O + Na system (two neutral atoms in free space), state: lowest found, energy reference: free atoms | scalar-relativistic CCSD(T) (remark: not checked against measurements) | interaction energy (0.3 Å apart): 946.4 eV | interaction energy (0.35 Å apart): 657.0 eV | interaction energy (0.4 Å apart): 463.1 eV | interaction energy (0.45 Å apart): 331.4 eV | interaction energy (0.5 Å apart): 240.0 eV | interaction energy (0.6 Å apart): 131.4 eV